First-principles data

GaSb [F-43m], Te on Sb's site at the Ga core of the 30° Shockley partial, Burgers vector 1/6⟨112⟩, line along ⟨110⟩, glide plane (111), core structure: glide set, with its core atoms paired along the line, one defect per 17.3 Å of line by DFT (r2SCAN) → shortest bond length of Te at the dislocation core in the +1 charge state 2.70 Å, net atomic charge of Te at the dislocation core from Löwdin population analysis, charge state +1 0.25 e, distance r from the core center, most stable site, charge state +1 2.5 Å, excess Voronoi volume of its most stable site in the clean dislocation core, for charge state +1 1.1 %